Computed values

compound & symmetry & functional & hole mass (harmonic mean over directions) [m_e] \\
\hline
KAsGeO & R3m & DFT-PBEsol & 0.944 \\